Calculated properties

* monoclinic BaTaF7 (space group P2_1/c): r2SCAN shifted to the HSE06 gap refractive index at 589 nm nearly normal to the ab plane 1.50, refractive index at 589 nm in a direction 7° from the a axis 1.51, refractive index along the b axis at 589 nm 1.52
* monoclinic Ca(NH2)2 (space group P2_1/c): GW (G0W0@r2SCAN) calculated E_g 5.61 eV